DFT results

InGa6Sb7 [Imm2], Se atom occupying a Sb lattice site (SeSb) (site 2 of 4), doped with 14.3% selenium by PBEsol => length of lattice vector a 4.451 Å, unit-cell parameter b 30.19 Å, c 6.070 Å, mean dopant–neighbour distance over the 4 closest atoms 2.563 Å, relative change in volume per atom -0.825 %
MgHgSeTe [P3m1], neutral Se vacancy, 36-atom cell by PBEsol => calculated maximum gap around the Fermi energy 0.493 eV, calculated energy gap between occupied and unoccupied states 0.493 eV
1T-titanium diselenide by LDA (remark: doubtful: it includes the strain energy of another functional's geometry) => ΔEf -1.15 eV per atom
NbWMo2(010) surface [Cmm2], 6.8 Å slab by r2SCAN+rVV10 => density of states within about 0.2 eV of the Fermi energy 0.904 states/eV per atom
MgCd4Se5 [R3m], (11-20) surface, 8.7 Å film by PBE => calculated minimum vertical band gap 1.545 eV
HfTaSe4 [P2/m], 2D sheet, 1 monolayer by vdW-DF-cx => density of states within about 0.2 eV of the Fermi energy 0.378 states/eV per atom
Zr2Ti3Nb [P-6m2] by PET-OMAD-S (machine-learned potential) => ΔEf 0.10 eV per atom
SnSSe [P63mc], 2D sheet, 1 monolayer by PBEsol+D3 (remark: doubtful) => E_vac − E_CBM 5.33 eV
SnPbZr6O8F12 [F-43m] by PBE => calculated band-gap energy 2.45 eV
pyrite-type gold diantimonide, Sn atom occupying a Sb lattice site (SnSb), doped with 6.25% tin by PBEsol => length of lattice vector a 6.665 Å, mean dopant–neighbour distance over the 4 closest atoms 2.799 Å, relative change in volume per atom -0.290 %
BaSrMg2 [Cm] by PET-MAD-S 1.6 (machine-learned potential) => cell volume per atom 39.5 Å3/atom
PbGeSi4N8 [Pm] by r2SCAN+rVV10 (remark: doubtful: it includes the strain energy of another functional's geometry) => mixing enthalpy with respect to Pm GeSi2N4 and Pm PbSi2N4 44.31 meV/atom